Calculated properties

| Compound | Space group | Case | Method | Remark | Result |
|---|---|---|---|---|---|
| AgGeSeS₂ | C2/m | - | r2SCAN+SOC | doubtful: it includes the strain energy of another functional's geometry | formation energy from the elements -0.22 eV per atom |
| ZnO₂ | Pa3̄ | (001) biaxial strain, ε = +1% | r2SCAN | without LO-TO splitting | highest optical phonon frequency at Γ 877 1/cm |